| crystal | symmetry | functional | result |
|---|---|---|---|
| Ba3Mn2S7 | I4/mmm | r²SCAN | enthalpy of formation -1.6 eV atom⁻¹ |
| Mn4CoZnN2 | P-6m2 | r²SCAN | shortest Mn–N distance 2.00 Å; shortest Mn–Co distance 2.55 Å; shortest Mn–Zn distance 2.70 Å |
| Hf4TiIn3 | P4/mmm | r²SCAN | principal EFG component Vzz at the Ti site -2.12 ×10²¹ V/m²; Ti-site field-gradient asymmetry parameter 0.00; magnitude of the Ti quadrupole coupling constant 12.6 MHz; highest nuclear quadrupole resonance frequency of titanium 2.71 MHz |
| ZnAu2I4 | I-42m | r²SCAN+rVV10 shifted to the HSE06 gap | computed absorption onset relative to the band gap 0.03 eV; direct absorption onset at α = 10 μm⁻¹ 3.24 eV; direct absorption coefficient at 589 nm 1.1 per μm; ideal solar cell efficiency η (thickness L = 0.5 μm, direct absorption) 19.7 % |
| C6H8CuN10O2 | P21/c | r²SCAN+rVV10 | 2p orbital population per N atom (occupied states) 3.4; N 2p-band center vs. VBM (occupied states) -5.04 eV; 1s orbital population per H atom (occupied states) 0.6; H 1s-band center vs. VBM (occupied states) -6.02 eV |
| Na2LuMoO4(PO4) | Ibca | r²SCAN | V/N 14 Å3/atom |
| C24H40O2 | P-1 | r²SCAN+rVV10 | Pugh ratio (K/G) 1.90; longitudinal sound velocity 4.14 km/s; shear wave velocity 2.30 km/s; mean sound velocity vm 2.56 km/s; Debye temp. 387 K; glass limit of κ_lat 1.3 W/m-K |
| CdGa2Se2S2 | C2 | r²SCAN+rVV10 shifted to the HSE06 gap | RI (long-wavelength limit) 2.45; high-frequency dielectric constant 6.00; RI at 589 nm 2.60; Δn (long-wavelength limit) 0.031; Δn(589 nm) 0.037; V-number 12 |